DFT results

hybrid DFT (HSE06) predicts that Ra2Ac2O5 (space group Cmce, orthorhombic) has an average volume per atom of 19 Å^3/atom.
DFT (r2SCAN) gives Hf3NiGe3 (space group C2/m) an average volume per atom of 17 Å^3/atom.
r2SCAN+rVV10 predicts that La3Mg3Ru2 (space group C2/m) has an average volume per atom of 25 Å^3/atom.
r2SCAN+rVV10 predicts that CuZn3InS5 (space group C2221, orthorhombic) has an average volume per atom of 20 Å^3/atom.
HSEsol predicts that Hg27SeS26 (space group F-43m, cubic) has an average volume per atom of 25 Å^3/atom.
r2SCAN+rVV10 predicts that In2Ga4O9 (space group P-3c1, trigonal) has an average volume per atom of 11 Å^3/atom.
r2SCAN0 predicts that BiMg15Si8O32 (space group R-3m) has an average volume per atom of 10 Å^3/atom.
r2SCAN+rVV10 gives Zr2InC MAX phase an average volume per atom of 18 Å^3/atom.